* reaction Ni(CH2CHCH2)(Cp)* + H* → Ni(CH2CHCH2)* + CpH* on Si-terminated NiSi2(111): harmonic transition-state theory on optB88-vdW//rev-vdW-DF2 (remark: the same calculation in rev-vdW-DF2 missed its lab check on barriers; the path may rise further; only an estimate, as no saddle converged) log10 of the forward rate constant in s⁻¹ at 200 °C, per site at unit coverages 4.6, log10 of the forward rate constant in s⁻¹ at 300 °C, per site at unit coverages 6.2, log10 of the forward rate constant in s⁻¹ at 400 °C, per site at unit coverages 7.4, common logarithm of the rate constant of the back reaction in s⁻¹ per site, at 300 °C and unit coverages -5.0
* Al–ligand bond scission in Al(CH₃CH(CH₂)CH₃)Cl* yielding AlCl* and CH₃CH(CH₂)CH₃* on the Al/Co-terminated (110) surface of CoAl: harmonic transition-state theory on RPBE//rev-vdW-DF2 log10(kf/s⁻¹) at 200 °C 6.3, log10(kf/s⁻¹) at 300 °C 7.3, log10(kf/s⁻¹) at 400 °C 8.0, common logarithm of the rate constant of the back reaction in s⁻¹ per site, at 300 °C and unit coverages 6.3
* elementary step 1,3-cyclohexadiene* → cyclo[CH₂CHCHCHCHCH]* + H* over Mo(111), chd: 1,3-cyclohexadiene: harmonic transition-state theory on rev-vdW-DF2 (remark: this method missed its lab check on barriers) log10(kf/s⁻¹) at 200 °C 11.4, log10(kf/s⁻¹) at 300 °C 11.7, log10(kf/s⁻¹) at 400 °C 11.9, common logarithm of the rate constant of the back reaction in s⁻¹ per site, at 300 °C and unit coverages 8.6, log10 of the reactive uptake coefficient per gas-surface collision at T = 300 °C 0.0
* the reaction CH3N(CH2)CHC(CH2)O* → CH3NCHC(CH2)O* + CH2* on Ni-terminated δ-Ni2Si(100) (axes b < a < c): harmonic transition-state theory on RPBE//rev-vdW-DF2 log10(kf/s⁻¹) at 200 °C 1.6, log10(kf/s⁻¹) at 300 °C 3.7, log10(kf/s⁻¹) at 400 °C 5.1, common logarithm of the rate constant of the back reaction in s⁻¹ per site, at 300 °C and unit coverages 2.2